Calculated properties

a freestanding (100)-oriented HfO2 thin film 6 cation layers thick, cut from the ferroelectric orthorhombic Pca2_1 phase (polar axis c, 1×2 cell, bare, doped with 2 N for O and 1 O vacancy per 51 Å² cell, dopants in the middle layers) was studied in one-shot HSE06 on r2SCAN+rVV10 orbitals and geometries (remark: not checked against measurements; the doped film is only metastable), where its dissolution energy of N from NH3 with formation of H2O equals 3.148 eV per N.